DFT results

| crystal | space group | theory | r2SCAN band gap with spin-orbit coupling [eV] |
|---|---|---|---|
| TlAg2VS4 | I-42m | r2SCAN + SOC | 0.26 |